cubic ScSe(100)/cubic ZnGa2O4(100) by r2SCAN+rVV10 with HSE06 band edges (remark: this method failed a lab check: a barrier's change between two metals on one substrate) => electron barrier 0.0405 eV, hole barrier 4.38 eV
C2/m As2Te3(100) on C2221 BaNb2O6(010) by r2SCAN+rVV10 with HSE06 band edges => valence offset (film less substrate) 3.00 eV, conduction offset (film less substrate) -0.676 eV
Rh6Si4Y (P-6m2, #187) by r²SCAN => computed band gap 0.00 eV
Cu(111)/GeO2(0001) (quartz structure) by r2SCAN+rVV10 (remark: this method failed a lab check: a work of adhesion's change between two substrates) => work of separation 0.410 J/m², work of adhesion (at most twice the metal's surface energy) 0.405 J/m², contact angle 141 degrees